Computed values

Crystal  System  Functional  Energy of the slab's highest occupied state with respect to vacuum prior to reaction [eV]  Slab LUMO energy relative to vacuum before the reaction step [eV]
α-cristobalite SiO2(101) with 4.9 single silanols per nm²  reaction O-H* + SiH2(NMe2)2 → O-SiH2(NMe2)* + HNMe2 (first ligand exchange), 1.63 nm² cell  r2SCAN+rVV10  -8.31  -1.60